Calculated properties

DFT (PBEsol) gives a (110)-oriented zinc-blende CdSe surface in #216 (8.8 Å slab) (remark: doubtful: it includes the strain energy of another functional's geometry) a surface formation energy of 0.33 J/m2.

DFT (PBEsol) predicts that HfZrRu2 in Fm-3m (remark: doubtful: it includes the strain energy of another functional's geometry) has a formation energy from the elements of -0.69 eV per atom.

HSEsol gives YInAl2O6 in R32 (remark: doubtful: it includes the strain energy of another functional's geometry) an alloy formation enthalpy from the R-3c parent compounds YAlO3 and InAlO3 of 15.45 meV per atom.

DFT (PBEsol) gives a (111) film of Pt (about 14 Å thick) a work function Φ of 5.85 eV.

rev-vdW-DF2 gives rhombohedral Bi2GeSe2Te2 in #160 (remark: doubtful: the gap is so narrow that the bands may be crossed or inverted) a computed band gap Eg of 0.05 eV.

DFT (PBEsol) gives the (010) surface of MnP-type CrP in Pnma (9.1 Å film) (remark: doubtful) a surface formation energy of 2.45 J/m2.

SevenNet-0 (machine-learned potential) gives monoclinic GdLaY10 in #8 a B0 of 36 GPa.

PBE+D3(BJ) predicts that a sheet of Bi5SbSe9 (remark: doubtful: it includes the strain energy of another functional's geometry) has a formation energy from the elements of -0.31 eV per atom.

PET-OMat-S (machine-learned potential) predicts that tetragonal Fe4Ni in #87 has a formation energy from the elements of 0.02 eV per atom.

DFT (PBEsol) gives orthorhombic ordered Zn0.5Cd0.5P2 in #22 a ρ_calc of 4.218 g/cc, a mean nearest-neighbor separation of 2.301 Å, a mean Cd–neighbor distance (4 nearest neighbors) of 2.609 Å and a mean Zn–neighbor distance (4 nearest neighbors) of 2.412 Å.

rev-vdW-DF2 gives neutral Mo_Se in hexagonal ordered W0.5Mo0.5SSe in #187 (24-atom supercell, referenced to the pure elements) an energy of formation of 4.79 eV.

HSE06 hybrid DFT predicts that a (11-20) thin film of CdP2Si (~8 Å thick, indexed on the ordered crystal's axes, outermost P replaced by As) has a conduction band minimum below the vacuum level of 4.32 eV.

DFT (PBEsol) predicts that orthorhombic ordered Al0.5In0.5P0.25As0.75 in #38 has a B0 of 67 GPa.

PET-OMAD-S+D3(BJ) (machine-learned potential) predicts that a two-dimensional crystal of 2H-S2W (1 monolayer) has a cleaving energy of 0.91 J/m2.

DFT (PBEsol) gives a (110)-oriented cubic AlNbRu2 surface in #225 (6.6 Å slab) (remark: doubtful: it includes the strain energy of another functional's geometry) a surface formation energy of 2.82 J/m2.

HSEsol gives HfSnS4 in Imma a computed band gap Eg of 1.12 eV.

DFT-LDA predicts that a (001)-oriented B20 RuSi surface (4.7 Å slab) has a work function Φ of 4.88 eV.

PET-MAD-S 1.6+D3(BJ) (machine-learned potential) predicts that trigonal C6Ge2Pb3Si in #157 has a B0 of 125 GPa.

PBE+D3(BJ) gives monoclinic HfS5SeSn2 in #8 (remark: doubtful) a reciprocal of the direction-averaged inverse hole effective mass of 0.408 m_0.

r2SCAN meta-GGA gives a (100)-oriented orthorhombic CCsNS surface in #62 (11.9 Å slab) a surface formation energy of 0.14 J/m2.

LAK gives the (100) surface of InGa2B2P5 in I-4m2 (3.6 Å film) (remark: doubtful: it includes the strain energy of another functional's geometry) a surface formation energy of 0.54 J/m2.

DFT (PBEsol) predicts that the (11-20) surface of Al2BAs3 in P3m1 (9.5 Å film) has an ionisation energy of 5.02 eV.

AM05 gives the (001) surface of moganite (SiO2) in C2/c (3.4 Å film) a conduction band minimum below the vacuum level of 3.52 eV. When SiO2 (amorphous) is measured, the electron affinity is 0.9 eV (300 K, approximate).

BLYP predicts that a (110)-oriented cubic AlSc2Zn surface in #225 (4.7 Å slab) (remark: doubtful: it includes the strain energy of another functional's geometry) has a surface formation energy of 1.14 J/m2.